DFT results

| crystal | symmetry | system | method | true shear stress (at 21% shear strain) [GPa] | true shear stress (at 24.5% shear strain) [GPa] | true shear stress (at 28% shear strain) [GPa] | true shear stress (at 31.5% shear strain) [GPa] | true shear stress (at 35% shear strain) [GPa] | true shear stress (at 38.5% shear strain) [GPa] |
|---|---|---|---|---|---|---|---|---|---|
| InP | F-43m | ordered alloy with Ge on 1 of 8 In sites, neutral In7GeP8 cell of symmetry F-43m, in shear on (111) along [11-2], other stresses relaxed | r²SCAN | 2.89 | 3.21 | 3.49 | 3.71 | 3.83 | 3.89 |